Compound	Case	Method	Remark	Computed gap of the thin slab with its surface states (before the step) [eV]	Highest occupied level of the slab (before the step, relative to vacuum) [eV]	Lowest unoccupied level of the slab (before the step, relative to vacuum) [eV]	Computed gap of the thin slab with its surface states (at the transition state) [eV]	Computed gap of the thin slab with its surface states (with the products adsorbed) [eV]
F-terminated Si(100)-(2×1) (one F per dimer atom)	etch step (*Si)2SiF2 + H2O(g) → (*Si)SiF2(OH) + *SiH (H2O breaking the Si-Si back bond; once the site has reacted with 1 F2), 1.18 nm² surface cell	HSE06-D3(BJ)//r²SCAN+rVV10	its k-points omit Γ, so the gap may be too wide	1.91	-7.11	-5.20	1.42	2.03
OH-terminated SiO2(101) (α-cristobalite, single silanols, 4.9 OH nm⁻²)	etch step (*NH)2(*O)SiF + HF(g) → (*NH)2SiF2 + *OH (HF breaking the Si-O back bond; NH in place of two of the site's O neighbours), 1.63 nm² surface cell	HSE06-D3(BJ)//r²SCAN+rVV10	-	6.77	-8.09	-1.32	6.62	6.76